Crystal, Case, Method, Remark, Result
substitutional fluorine impurity (F_O) in amorphous In-Ga-Zn-O of composition In:Ga:Zn = 1:4:1, "O site originally coordinated by two Ga (1.81, 1.91 Å) and one In (2.12 Å), Fermi level at the CBM, referenced to ½F2 and ½O2", HSE06, a learned potential made the glass; not checked against measurements; one site in one model, charged-state formation energy (q = +1) -0.89 eV; charged-state formation energy (q = -1) 0.76 eV
substitutional nitrogen impurity (N_O) in amorphous In-Ga-Zn-O of composition In:Ga:Zn = 4:1:1, "in place of O that had bonds to Ga (1.98 Å), Zn (2.05 Å) and In (2.11 and 2.21 Å), n-type limit (EF at CBM), ½N2 and ½O2 reservoirs", DD-PBE0, "a learned potential made the glass; not checked against measurements, and a related check on crystals missed; one site in one model; may include the glass's own relaxation", charged-state formation energy (q = -1) 3.68 eV
substitutional nitrogen impurity (N_O) in an amorphous oxide of In and Zn in the atomic ratio 1:2, "site-averaged, Fermi level at the conduction band minimum (n-type limit), ½N2 and ½O2 references", DD-PBE0, "a learned potential made the glass; not checked against measurements, and a related check on crystals missed; a single hole may be bound too weakly", charged-state formation energy (q = 0) 4.68 eV
SiI2CH3 adsorbed on the Si-terminated TiSi(210) surface (b < c < a), -, RPBE//rev-vdW-DF2, "the same calculation in rev-vdW-DF2 missed its lab check; some starts fell apart, so it may be short-lived", "ΔE_form (ref. CH4(g), SiH4(g), HI(g), H2(g)) -1.67 eV"
hydrogen interstitial close to the amorphous HfO2/amorphous In2O3 interface, "site in a-In2O3 at 1.7 Å from interface no. 2, bound to 1 O in the +1 state and to 2 In in the -1 state, Fermi energy at the a-In2O3 valence band edge, vs. H2 molecules", HISS, one site in one model; not checked against measurements, ΔHf (q = +1) -4.37 eV; ΔHf (q = -1) 4.54 eV
an interstitial O2 molecule in amorphous In-Ga oxide (In:Ga = 1:1), "at a site beside a void where it rests at charge 0 as a triplet O2 molecule, with O bonded to no metal, and O bonded to no metal, Fermi level at the conduction band minimum, against O2 gas", HSE06, "a learned potential made the glass; not checked against measurements, and a related check on crystals missed; without dispersion; one site in one model", charged-state formation energy (q = 0) 0.98 eV; charged-state formation energy (q = -1) 0.59 eV; charged-state formation energy (q = -2) 0.78 eV
P atom adsorbed on the Co(0001) surface, -, optB88-vdW//rev-vdW-DF2, the same calculation in rev-vdW-DF2 missed its lab check, formation energy referenced to gas-phase PH3 and H2 -1.47 eV
CHCHCHC adsorbed on the Ir(111) surface, -, r2SCAN+rVV10//rev-vdW-DF2, the same calculation in rev-vdW-DF2 missed its lab check, formation energy referenced to gas-phase CH4 and H2 3.82 eV
interstitial oxygen in amorphous InGaZnO4, "at a site where it rests at charge 0 as a peroxide ion, with O bonded to Ga at 2.00 Å, Zn at 2.28 Å, and O bonded to Ga at 1.93 Å, Zn at 2.14 Å, In at 2.43 Å, Fermi level at the conduction band minimum, against ½O2", DD-PBE0, "a learned potential made the glass; not checked against measurements, and a related check on crystals missed; one site in one model; includes a lasting rearrangement of the glass", charged-state formation energy (q = -2) -1.69 eV
OH adsorbed on Mo(110) with an O precoverage of 15.2 nm⁻², 1.12 nm² surface supercell, RPBE//rev-vdW-DF2, the same calculation in rev-vdW-DF2 missed its lab check on clean surfaces; the surface itself rearranges, "formation energy referenced to gas-phase H2O and H2 0.17 eV; E_ads − E_ads(clean surface), positive if weaker 1.05 eV"
OH* on mixed Ru/Si-terminated RuSi(110) (CsCl structure), -, optB88-vdW//rev-vdW-DF2, the same calculation in rev-vdW-DF2 missed its lab check, formation energy referenced to gas-phase H2O and H2 -0.59 eV
adsorbed CH2CHC on Ni/Si-terminated NiSi(111), -, RPBE//rev-vdW-DF2, the same calculation in rev-vdW-DF2 missed its lab check, formation energy referenced to gas-phase CH4 and H2 3.98 eV